Computed values

tetragonal ordered Mg0.5Zn0.5Te (P-4m2) by PBEsol => lowest optical phonon at the zone centre (negative if imaginary) 52.73 cm⁻¹, mean electronic relative permittivity 7.162, long-wavelength refractive index (mean over directions) 2.676